{"formula": "rutile GeO2", "case": "interstitial Al atom, charge state +3", "xc": "r²SCAN", "shortest Al–O distance around Al (×2) [Å]": 1.75, "Al–O stretching force constant for the 2 nearest O neighbors [eV/Å²]": 16.8, "d(Al–O) for the 3rd–6th nearest O atoms [Å]": 1.93, "spring constant for stretching between aluminum and the 3rd to 6th closest oxygen atoms [eV/Å²]": 2.7}
{"formula": "(101) surface of α-cristobalite SiO2 with 4.9 Q³ silanols/nm²", "case": "band of the antisymmetric Si-O stretch of OH bonded to Si (one mode per cell) at the reacting site after the step Si-O-H* + HfCl4 → Si-O-HfCl3* + HCl (earlier: SiCl4 binds at O-H and loses Cl as HCl, then H2O replaces the grafted group's Cl with OH, releasing HCl (three times)), cell covering 1.6 square nanometres", "xc": "r²SCAN+rVV10", "remark": "the product may have lower forms", "avg. bond length (stretching bonds) [Å]": 1.619, "Cartesian interatomic force constant along the bond [eV/Å²]": 28.1, "assigned motion's contribution to the vibrational band [%]": 79}
{"formula": "amorphous Ga-Zn oxide (Ga:Zn = 1:2)", "case": "O atom (bonded to 2 Ga and 1 Zn; 3.46 Å from the defect) at interstitial H (charge -1; as a hydroxyl; nearest metals Zn at 2.5 Å, Ga at 2.5 Å, Zn at 2.6 Å, Ga at 2.7 Å and Zn at 2.8 Å)", "xc": "LAK on r²SCAN geometries", "remark": "such values missed their lab check; a learned potential made the glass; it may ionize in a larger cell; metals trap two of the electrons, and in HSE06 such forms are almost never as stable as charge +1", "nuclear quadrupole coupling constant C_Q of ¹⁷O [MHz]": 5.36}
{"formula": "TaI5(ads) → TaI4(ads) + I(ads) on TaSi2(10-12) (Si termination, Si precoverage 11.8 nm⁻²)", "case": "1.53 nm² of surface per periodic cell", "xc": "harmonic transition-state theory on RPBE//rev-vdW-DF2", "remark": "the saddle has no imaginary mode on a rigid slab; may be too fast, as any rise to the separated fragments isn't counted", "common logarithm of the reaction probability per molecule striking the surface from the gas at 300 °C": -5.6}
{"formula": "the reaction Si3H8* → SiH3SiH2* + SiH3* on Si-terminated CoSi2(111) precovered with 2.7 Me-amd per nm²", "case": "1.49 nm² cell, Me-amd: N,N'-dimethylacetamidinate", "xc": "harmonic transition-state theory on optB88-vdW//rev-vdW-DF2", "remark": "the same calculation in rev-vdW-DF2 missed its lab check on clean surfaces' barriers; the layer has a lower arrangement that the search missed; the barrier may be too high, as the path starts above the reactants' lowest state; the layer rearranges into a higher form than its reference, and a lower one may exist", "lg(k_fwd/s⁻¹) at 200 °C": -1.0, "lg(k_fwd/s⁻¹) at 300 °C": 1.2, "lg(k_fwd/s⁻¹) at 400 °C": 2.8, "decadic logarithm of the reactive sticking coefficient at 300 °C in the absence of blocking by the layer": -9.9}
{"formula": "4H-SiC", "case": "S replacing C adjacent to Mg replacing Si, 4H polytype, charge +1, spin 1/2, on the quasi-cubic site of C and the quasi-cubic site of Si, about C1 symmetry, nucleus: C with 3 Si at 1.85 to 1.87 Å and 1 Mg at 2.10 Å, with the most spin", "xc": "PBEsol on HSE06 geometries", "isotropic ¹³C hyperfine coupling constant [MHz]": 23.3, "axial component b of the carbon-13 hyperfine tensor (A∥ = a + 2b) [MHz]": 29.4, "atomic spin population (Voronoi partitioning) [electrons]": 0.309}
{"formula": "monoclinic ZrO2", "sg": "P21/c", "case": "Sn on Zr's site, charge -1, spin 1/2, about C1 symmetry, nucleus: O with 2 Zr at 2.03 to 2.12 Å and 1 Sn at 2.10 Å, 2.1 Å from the atom with the most spin", "xc": "HSE", "remark": "this charge is never the stable one", "smallest-magnitude principal value of the ¹⁷O hyperfine tensor [MHz]": -65.9, "¹⁷O HFC principal value Aii (second largest in magnitude) [MHz]": -66.5, "largest-magnitude principal value of the ¹⁷O hyperfine tensor [MHz]": -94.5, "core correction A1c to the ¹⁷O Fermi-contact hyperfine coupling [MHz]": 6.68}
{"formula": "amorphous gallium-zinc oxide (1:1 Ga:Zn)", "case": "O atom (bonded to 2 Ga and 1 Zn; to 2 Ga and 2 Zn without the defect; 3.47 Å from the defect) at interstitial H (charge +1; as a hydroxyl; nearest metals Ga at 2.4 Å, Zn at 2.6 Å, Zn at 2.9 Å, Ga at 3.2 Å and Zn at 3.2 Å)", "xc": "r²SCAN", "remark": "not checked against measurements; a learned potential made the glass; includes a lasting rearrangement of the glass; without the cell's charged background, about 0.2 eV higher per unit of positive charge; with the core hole its sign may differ", "initial-state O 1s core-level binding energy shift relative to the O average in the defect-free film [eV]": -0.14, "ΔEB(O 1s, initial state) with respect to the same site in the defect-free cell [eV]": -0.74}
{"formula": "N at a Σ3(110) twist GB in bcc W", "case": "solute in its most stable interstitial site, area per solute 0.85 nm²", "xc": "r²SCAN", "remark": "this method missed its lab check", "segregation energy from interstitial solution in bulk tungsten (negative when the solute is bound) [eV]": -1.71}
{"formula": "gaseous MoCpMe(CO)3", "case": "name: tricarbonyl(cyclopentadienyl)(methyl)molybdenum", "xc": "G0W0@ωB97X-D3(BJ)//ωB97X-D3(BJ)", "remark": "not checked against measurements", "binding energy of occupied level 1 counted down from the HOMO, degenerate levels counted once [eV]": 7.7, "binding energy of occupied level 2 counted down from the HOMO, degenerate levels counted once [eV]": 9.3, "binding energy of occupied level 3 counted down from the HOMO, degenerate levels counted once [eV]": 9.8, "binding energy of occupied level 4 counted down from the HOMO, degenerate levels counted once [eV]": 10.1, "binding energy of occupied level 5 counted down from the HOMO, degenerate levels counted once [eV]": 13.0, "binding energy of occupied level 6 counted down from the HOMO, degenerate levels counted once [eV]": 13.7}
{"formula": "uncovered (0001) face of ruthenium", "case": "C atom (bonded to H and 2 C, and to Ru of the surface; one of 4 alike) of intact adsorbed NiCp2, θ = 0.99 nm⁻²", "xc": "r²SCAN+rVV10", "remark": "partly dissociated, with a bond stretched by over 18%", "C-H bond distance [Å]": 1.09, "C–C bond length [Å]": 1.47, "carbon–ruthenium bond distance to the surface [Å]": 2.19, "height h above the top non-H atom of the adsorbate-free slab [Å]": 2.2}
{"formula": "free-standing (01-12)-cut membrane of corundum-structured Al2O3 (R-3c) comprising 8 cationic layers", "case": "indexed on a 4.8 × 4.8 × 13.0 Å cell, 2×2 cell, bare, 2 Mg for Al and 1 O vacancy per 97 Å² cell, dopants in the outermost cation layer", "xc": "r²SCAN on r²SCAN+rVV10 geometries", "remark": "the same calculation in r2SCAN+rVV10 missed its lab check", "magnesium segregation energy relative to the mid-slab position, negative values favorable [eV per Mg]": -1.247}
{"formula": "EtOH adsorbed on bare amorphous HfO2", "case": "adsorbed without dissociation, 0.84/nm²", "xc": "HSE06-D3//r²SCAN+rVV10", "remark": "not checked against measurements; one small patch, and a learned potential made the glass; at best metastable, as a reacted form is lower in r2SCAN+rVV10", "E_ads (negative for stable adsorption) [eV]": -1.97}
{"formula": "initially bare Al(110), then modified (added F: 1.1 per nm²)", "case": "recoil ejection of AlF from the surface, kick along the outward normal to the group AlF as a whole, which has 7 Al-Al bonds to the surface and whose Al lies 1.68 Å below the highest atom, 0.90 nm² cell at 0 K, one trajectory after a recoil of 2.492 eV", "xc": "r²SCAN molecular dynamics", "peak force opposing AlF ejection [eV/Å]": 1.28, "distance risen by the AlF when the restoring force peaks [Å]": 0.78, "angle of departure from the surface normal as the recoiling AlF comes clear [°]": 0, "E_trans,∥(AlF) on clearing the surface [eV]": 0.00, "internal kinetic energy of AlF at the moment of escape [eV]": 0.00, "lattice kinetic energy as the departing AlF clears the slab [eV]": 0.10}
{"formula": "Cl-terminated Si(100)-(2×1) (one Cl per dimer atom)", "case": "recoil ejection of SiCl from the surface, kick 50° from the outward normal at a random open azimuth to the group SiCl as a whole, which has 3 Si-Si bonds to the surface and whose Si lies 1.94 Å below the highest atom, 1.18 nm² cell at 0 K, one trajectory after a recoil of 8.587 eV, the departing fragment being the kicked atoms with any ligands that hung on them, less any that have broken away", "xc": "r²SCAN molecular dynamics", "remark": "may be off, as the trajectory didn't conserve energy well", "kinetic energy associated with the fragment's normal velocity at 589.18 fs [eV]": 0.06}
{"formula": "O-back-bonded Si dangling bond (two Si neighbours plus one O) near SiO2 on Si(001), model 3", "case": "0.7 Å into the Si from interface 2, total charge -1, reaction: Si-H + H in a bond of the channel → bare Si + H2", "xc": "HSE06 + transition-state theory with a kT/h prefactor", "remark": "one path at one site in one model; the bonds that change differ from those named; more than one step, with one saddle converged; this method missed its lab check", "log10 of the ZPE-corrected forward rate constant in s⁻¹ at 125 °C": 1.3, "log10 of the ZPE-corrected forward rate constant in s⁻¹ at 400 °C": 6.3}
{"formula": "β-Si3N4", "sg": "P63/m", "case": "Ge on Si's site next to Ge on Si's site, charge -1, spin 1/2, about C1 symmetry, nucleus: N with 2 Si at 1.66 to 1.69 Å and 1 Ge at 1.93 Å, 1.93 Å from the atom with the most spin", "xc": "HSE", "remark": "this charge is never the stable one", "¹⁴N A-tensor eigenvalue of smallest magnitude [MHz]": 82.3, "principal component of A(¹⁴N) with the second-largest magnitude [MHz]": 82.5, "principal ¹⁴N hyperfine coupling constant of largest magnitude [MHz]": 104, "core-polarization correction to the ¹⁴N Fermi-contact hyperfine coupling [MHz]": -5.82}
{"formula": "bare Mo(110)", "case": "band of the symmetric Mo-O stretch of O bonded to C and two Mo (2 modes per cell) at the reacting site after the step Ru(dmbd)(CO)3 → Ru(dmbd)(CO)2* + CO* (dmbd = 2,3-dimethylbutadiene), 1.1 nm² cell", "xc": "r²SCAN+rVV10", "remark": "such values missed their lab check in r2SCAN+rVV10; the product may have lower forms", "harmonic band position averaged over modes with intensities as weights [cm^-1]": 361, "harmonic wavenumber after deuteration (H → D) [cm^-1]": 361}
{"formula": "MoSi2", "sg": "I4/mmm", "case": "unsupported (101) film with a thickness of 1.19 nm, made, 12 atomic layers thick, terminated on each side by Si 0.99 Å above the next Mo plane before relaxation, ordered top-side Cl adsorption at 7.4×10¹⁴ atoms/cm²", "xc": "r²SCAN", "vertical distance of chlorine above the slab's uppermost atom [Å]": 1.60, "shortest Cl–Si adsorbate–substrate distance [Å]": 2.13, "shortest Cl–Mo adsorbate–substrate distance [Å]": 2.63}
{"formula": "ordered GeSe0.75S0.25", "sg": "P-1", "case": "Si replacing S, atomically ordered alloy, each species in equilibrium with its pure elemental phase", "xc": "rev-vdW-DF2 with HSE06 band edges", "remark": "not checked against measurements", "formation energy (EF = Eg/2) [eV]": 2.35, "thermodynamically stable charge state at EF = E_VBM + Eg/2 [e]": -2}
{"formula": "aqueous-phase attack of the H2F3⁻ ion that cleaves the Si–N bond of Si(NH2)(OH)2-NH2 (a cluster representing silicon nitride)", "case": "explicit solvation by 3 further H2O, 1 mol dm⁻³ etchant, associative mechanism as an alternative to the lowest route found", "xc": "DLPNO-CCSD(T)/CBS//B3LYP-D4 plus ωB97M-V/SMD solvation", "remark": "this method missed its lab check; ωB97M-V's Si-N barriers are far below those from measured etch rates", "ΔG‡(25 °C, largest rise from reactants or any earlier minimum) [kJ mol⁻¹]": 38.0}
{"formula": "Co", "sg": "P6_3/mmc", "case": "unsupported (0001) film with a thickness of 1.19 nm, made, slab of 6 atomic layers, ordered N adlayer (9.6 atoms/nm²) on the top surface, 300 K, transport along [1-100]", "xc": "GGA-PBEsol", "remark": "not checked against measurements; for the clean film: a lower magnetic state may have been missed", "ballistic conductance relative to the clean film along the same crystal direction": 0.855}
{"formula": "bare RuO2(110)", "case": "ordered monolayer of the alcohol C4H10O (R-OH → RO* + H*, R = butyl, H* on a surface anion), 3.4 molecules per nm², 2 per cell", "xc": "optB88-vdW on rev-vdW-DF2 geometries", "remark": "not checked against measurements; r2SCAN+rVV10's magnetism here may be an artefact; noisy by about 0.05 eV", "work function of the surface without the monolayer [eV]": 5.76}
{"formula": "amorphous indium-gallium oxide (2:1 In:Ga)", "case": "In atom (bonded to 5 O; 3.99 Å from the defect) at interstitial H (charge +1; as a hydroxyl; nearest metals In at 2.3 Å, Ga at 2.4 Å, Ga at 2.7 Å, In at 3.0 Å and In at 3.2 Å)", "xc": "HSE06 on r²SCAN geometries", "remark": "such values missed their lab check, which had only other elements; a learned potential made the glass", "C_Q(¹¹⁵In) [MHz]": -289}
{"formula": "uncovered (111) face of copper", "case": "band of the symmetric Si-C stretch of CH3 bonded to Si (one mode per cell) at the reacting site after the step SiMe3(NMe2) → SiMe3* + NMe2*, cell covering 0.9 square nanometres", "xc": "r²SCAN+rVV10", "remark": "such values missed their lab check in r2SCAN+rVV10; the product may have lower forms", "harmonic frequency ω [cm^-1]": 609, "harmonic wavenumber after deuteration (H → D) [cm^-1]": 554}
{"formula": "Al(Me-amd)(CH3)2 adsorbed on Ni2Al3(10-11) with Al termination", "case": "Me-amd: N,N'-dimethylacetamidinate", "xc": "detailed balance with unit sticking on optB88-vdW//rev-vdW-DF2", "remark": "the same calculation in rev-vdW-DF2 missed its lab check on binding energies", "log10 of the desorption rate constant in s⁻¹ at 200 °C": -3.9, "log10 of the desorption rate constant in s⁻¹ at 300 °C": 0.5, "log10 of the desorption rate constant in s⁻¹ at 400 °C": 3.6}
{"formula": "TiAl", "sg": "P4/mmm", "case": "L1₀, under negative hydrostatic pressure", "xc": "r²SCAN", "remark": "not checked against measurements; run without spin, though a magnetic state lies lower at the highest stress", "theoretical isotropic tensile strength σth (first peak in true stress) [GPa]": 21.6, "mean linear strain ε_eng at σ_peak [%]": 16, "σ_ideal/(3B)": 0.060}
{"formula": "the product complex of the gas-phase ligand exchange GaH2F + AlH3 → GaH3 + AlH2F", "case": "singlet", "xc": "ωB97M-V//ωB97X-D3(BJ)", "remark": "not checked against measurements", "H_rel (298 K, separated reactants as zero) [kJ mol⁻¹]": -195.6}
{"formula": "aqueous-phase reaction [TiO(H2O)5]²⁺ + C6H6O3 → [Ti(C6H5O3)(OH)(H2O)3]²⁺ + 2 H2O", "case": "ligand, in any protonation state: maltolate", "xc": "ωB97M-V/SMD//B3LYP-D4 with no outer waters", "remark": "not checked against measurements, and ωB97M-V/SMD's mean absolute error on binding constants is 9.3 log units", "log10(Keq) at T = 25 °C": 3.2, "standard-state reaction Gibbs free energy (25 °C) [kJ mol⁻¹]": -18.3}
{"formula": "GaP", "case": "interstitial H atom adjacent to Te replacing P, charge +1, spin 1/2, about Cs symmetry, nucleus: H with 1 P at 1.50 Å, part of the defect, 4.13 Å from the atom with the most spin", "xc": "DD-PBE0 on HSE06 geometries", "remark": "this charge is never the stable one", "isotropic component of the ¹H hyperfine tensor [MHz]": 375, "axial component b of the ¹H hyperfine tensor (with A∥ = a + 2b) [MHz]": 1.01, "atomic spin population (Voronoi partitioning) [electrons]": 0.193}
{"formula": "an extra Ar atom in amorphous Ru50Ta50", "case": "in one cell, at the highest saddle of the easiest endless path, with nearby atoms Ta 2.51, Ta 2.60, Ru 2.66, Ta 2.80, Ru 2.93, Ta 3.19 Å away, without zero-point energy", "xc": "PBEsol on rescaled r²SCAN geometries", "remark": "not checked against measurements; for H in metallic glasses such barriers are mostly above the measured ones; a learned potential made the glass", "apparent activation energy of Ar permeation per atom, gas-phase reference [eV]": 8.68}
{"formula": "cubic BN", "case": "Cr replacing B, charge -1, spin 2, about Cs symmetry, nucleus: B with 4 N at 1.51 to 1.58 Å, 2.61 Å from the atom with the most spin, mean of 2 alike", "xc": "r²SCAN on HSE06 geometries", "remark": "in a test radical the isotropic part was over 25% off the all-electron value", "a_iso(¹¹B) [MHz]": 4.96, "axial part b of the boron-11 hyperfine tensor (where A∥ = a + 2b) [MHz]": 1.10}